orthorhombic InMg3N3 [Pnma, orthorhombic] by r²SCAN -> total magnetic moment per atom 0.00 μ_B/atom
orthorhombic Ba3P4Sc2 [Pnnm, orthorhombic] by r²SCAN -> total magnetic moment per atom 0.00 μ_B/atom
SrCu2RhN3 [Pm] by r²SCAN -> total magnetic moment per atom 0.00 μ_B/atom
La2Zn2BN3 [Pmma] by r²SCAN -> total magnetic moment per atom 0.00 μ_B/atom
tetragonal Dy2Eu3Si3 [I4/mcm, tetragonal] by r²SCAN (remark: 4f moments left out; the magnetic order is undecided) -> total magnetic moment per atom 2.65 μ_B/atom
monoclinic Ag3Ga2P3 [P2, monoclinic] by r2SCAN+rVV10 -> total magnetic moment per atom 0.00 μ_B/atom
cubic Fe4RbSb12 [Im-3, cubic] by r²SCAN -> total magnetic moment per atom 0.00 μ_B/atom
hexagonal AsRuV [P-62m, hexagonal] by GGA-PBEsol -> total magnetic moment per atom 0.00 μ_B/atom
rhombohedral As5Cr3EuTi [R3m, rhombohedral] by r²SCAN -> total magnetic moment per atom 0.43 μ_B/atom
monoclinic NiO6SiW [P2_1, monoclinic] by r2SCAN+U -> total magnetic moment per atom 0.00 μ_B/atom
orthorhombic MoO6SbSc [P2_12_12, orthorhombic] by r2SCAN+rVV10 -> total magnetic moment per atom 0.00 μ_B/atom
GeSb4Se4 [R-3m] by r2SCAN+D4 -> total magnetic moment per atom 0.00 μ_B/atom
RuSe2 [Pa-3] by r2SCAN+rVV10 -> total magnetic moment per atom 0.00 μ_B/atom
tetragonal O4RuW [I4_1md, tetragonal] by r2SCAN+U -> total magnetic moment per atom 0.00 μ_B/atom
cubic Co2Pt3 [P4_132, cubic] by r²SCAN -> total magnetic moment per atom 1.10 μ_B/atom
rhombohedral Mn7Ta2Zr4 [R-3m, rhombohedral] by r²SCAN (remark: the magnetic order is undecided) -> total magnetic moment per atom 0.21 μ_B/atom
hexagonal AsGdO3 [P6_3/mmc, hexagonal] by r²SCAN -> total magnetic moment per atom 0.00 μ_B/atom
MgBe3O4 [Cc] by r²SCAN -> total magnetic moment per atom 0.00 μ_B/atom
tetragonal ThFeCH [P4_2/mmc, tetragonal] by r²SCAN -> total magnetic moment per atom 0.00 μ_B/atom
trigonal Ga2S6V3 [P-3m1, trigonal] by r²SCAN -> total magnetic moment per atom 0.00 μ_B/atom
tetragonal Al2NiO4 [P4_122, tetragonal] by r²SCAN -> total magnetic moment per atom 0.00 μ_B/atom
triclinic Cu2Hg2O5Sn [P1, triclinic] by r2SCAN+rVV10 -> total magnetic moment per atom 0.00 μ_B/atom
monoclinic As2Mn5Pt [P2_1/c, monoclinic] by r2SCAN+rVV10 -> total magnetic moment per atom 0.00 μ_B/atom
tetragonal Tb4Fe2Ni2C4H [P4_2/mmc, tetragonal] by r²SCAN (remark: 4f moments left out) -> total magnetic moment per atom 0.08 μ_B/atom
Ag2InSbO6 [P1] by r2SCAN+rVV10 -> total magnetic moment per atom 0.00 μ_B/atom
CoPtSn2 [P-3m1] by GGA-PBEsol -> total magnetic moment per atom 0.00 μ_B/atom
orthorhombic NbNiSi [Cmcm, orthorhombic] by r²SCAN (remark: the magnetic order is undecided) -> total magnetic moment per atom 0.00 μ_B/atom
hexagonal Cu4ErGe4Y3 [P6_3mc, hexagonal] by r2SCAN+rVV10 (remark: 4f moments left out) -> total magnetic moment per atom 0.00 μ_B/atom
AuScS2 [R-3m] by r2SCAN+rVV10 -> total magnetic moment per atom 0.00 μ_B/atom
TaPd2Ge3 [I4/mmm] by r²SCAN -> total magnetic moment per atom 0.00 μ_B/atom
trigonal O6PtSi2 [P-3, trigonal] by r²SCAN -> total magnetic moment per atom 0.00 μ_B/atom
NaFe4Sb12 [P2/m] by r²SCAN -> total magnetic moment per atom 0.00 μ_B/atom